First-principles data

Within TASK, InAlPAs (P3m1) (+4.5% shear strain between [1-100] and [0001]) is found to have a computed energy band gap of 1.85 eV.

Within r2SCAN, rhombohedral ordered Hg0.25Zn0.75S0.25Te0.75 (R3m, No. 160) (remark: without LO-TO splitting) is found to have a top zone-centre optical mode of 303 cm⁻¹.

monoclinic KMgCuS2 (P2/c, No. 13) (pressurized to 1.5 GPa) was studied in PET-OMat-S+D3(BJ) (machine-learned potential) (remark: doubtful), where its frequency of the lowest Γ-point optical mode (negative values denote imaginary frequencies) equals 37.18 cm⁻¹.

Within r2SCAN, monoclinic ordered Ba1.5Sr0.5Pd2Ag (C2, No. 5) is found to have an E_f of -0.52 eV per atom.